Calculations on Ge1 Ir2 Tb2 (space group #15) with phonons alone in r²SCAN, at 300 K yield a r2SCAN electron mean free path at 300 K of 2.1 nm.